Computed values

Hf₂Zr₂P₄ICl₃, atomically thin sheet; DFT-r2SCAN (remark: doubtful: it includes the strain energy of another functional's geometry); energy of mixing from HfZrP2Cl2 and HfZrP2I2 as such sheets 1.514 meV/atom
Hf2Zr2P4I3Cl, sheet; DFT-PBEsol; energy of mixing from HfZrP2Cl2 and HfZrP2I2 as such sheets 2.487 meV/atom